Simulation summary

PrNHCl (101) (space group Pnma, #62) was studied in r2SCAN+rVV10, where its surface energy equals 0.5 J/m2. Within r2SCAN+rVV10, inverse spinel dizinc stannate (211) (space group Imma, #74) is found to have a surface energy of 1.4 J/m2. Ca<sub>2</sub>NiWO<sub>6</sub> (11-3) (space group P2<sub>1</sub>/c, #14) was studied in r2SCAN+U, where its surface energy equals 1.3 J/m2. Within r2SCAN+rVV10, ordered BeSnAs<sub>0.5</sub>P<sub>1.5</sub> (111) (space group C2, #5) (remark: may be polar) is found to have a surface energy of 1.1 J/m2. Within r2SCAN+rVV10, tetragonal thallium monoselenide (211) (space group I4/mcm, #140) is found to have a surface energy of 0.4 J/m2. LaAg<sub>8</sub>Al<sub>4</sub> (110) (space group I4/mmm, #139) was studied in r2SCAN, where its surface energy equals 1.1 J/m2. Within r2SCAN, Fe<sub>5</sub>GeB<sub>2</sub> (102) (space group I4/mcm, #140) is found to have a surface energy of 2.1 J/m2. Sc<sub>2</sub>SiSe (001) (space group I4<sub>1</sub>/amd, #141) was studied in r2SCAN, where its surface energy equals 0.8 J/m2. Sc<sub>5</sub>OsZn<sub>4</sub> (11-23) (space group R-3m, #166) was studied in r2SCAN, where its surface energy equals 1.6 J/m2. Sb<sub>2</sub>AsTe (10-14) (space group R-3m, #166) was studied in r2SCAN+rVV10, where its surface energy equals 0.4 J/m2. Ir<sub>3</sub>Si (001) (space group I4/mcm, #140) was studied in r2SCAN, where its surface energy equals 2.8 J/m2. Within r2SCAN, MnCo<sub>2</sub>Al<sub>4</sub> (01-15) (space group R-3m, #166) is found to have a surface energy of 2.0 J/m2. Within r2SCAN, MgNiAl<sub>3</sub> (112) (space group P4/mmm, #123) (spin polarization neglected) is found to have a surface energy of 1.2 J/m2. ordered BeSn<sub>0.5</sub>Si<sub>0.5</sub>P<sub>2</sub> (100) (space group I-4, #82) was studied in r2SCAN, where its surface energy equals 1.1 J/m2. Zn<sub>3</sub>MnS<sub>4</sub> (110) (space group I-42m, #121) was studied in r2SCAN+rVV10, where its surface energy equals 0.7 J/m2. The (10-11) surface of Ac3Pt8Au (space group R3m) was studied in r2SCAN, where its surface energy equals 1.3 J/m2. Ca<sub>3</sub>Nb<sub>2</sub>O<sub>8</sub> (112) (space group I4<sub>1</sub>/a, #88) was studied in r2SCAN, where its surface energy equals 0.9 J/m2. KYTe<sub>2</sub> (10-17) (space group R-3m, #166) was studied in r2SCAN, where its surface energy equals 0.3 J/m2. The (111) surface of Gd3YO6 (space group Ia-3) was studied in r2SCAN, where its surface energy equals 1.0 J/m2. Within r2SCAN, CaNbO<sub>3</sub> (121) (space group Pnma, #62) is found to have a surface energy of 1.4 J/m2. Within r2SCAN, Ba<sub>3</sub>Ag<sub>3</sub>Au<sub>2</sub> (021) (space group Cmcm, #63) is found to have a surface energy of 0.6 J/m2. Zr<sub>5</sub>Cu<sub>6</sub> (151) (space group Cmmm, #65) was studied in r2SCAN, where its surface energy equals 1.7 J/m2. The (001) face of scheelite-type barium molybdate(VI) was studied in r2SCAN+U, where its surface energy equals 0.4 J/m2. The (110) surface of Al2TeS2 (space group I41md) was studied in r2SCAN+rVV10, where its surface energy equals 0.7 J/m2. Sc<sub>4</sub>C<sub>5</sub> (110) (space group Pbam, #55) was studied in r2SCAN, where its surface energy equals 1.4 J/m2. Mn<sub>3</sub>Ir (10-10) (space group P6<sub>3</sub>/mmc, #194) was studied in r2SCAN, where its surface energy equals 1.7 J/m2. Within r2SCAN, Mo<sub>3</sub>Mn<sub>3</sub>B<sub>4</sub> (001) (space group Amm2, #38) is found to have a surface energy of 3.0 J/m2. Within r2SCAN, Ra<sub>5</sub>Nb<sub>2</sub>O<sub>10</sub> (001) (space group Cmc2<sub>1</sub>, #36) (remark: may be polar) is found to have a surface energy of 1.1 J/m2. Within r2SCAN, the (30-1) surface of Li5Mg2Ag5 (space group C2/m) is found to have a surface energy of 0.7 J/m2. Within r2SCAN, the (110) surface of DyCd (space group Pm-3m) is found to have a surface energy of 1.1 J/m2. Cu<sub>2</sub>SiS<sub>3</sub> (100) (space group Cmc2<sub>1</sub>, #36) was studied in r2SCAN, where its surface energy equals 0.3 J/m2. The (21-30) face of dimagnesium silicate (Mg<sub>2</sub>SiO<sub>4</sub>) (space group P-3m1, #164) was studied in r2SCAN, where its surface energy equals 1.7 J/m2.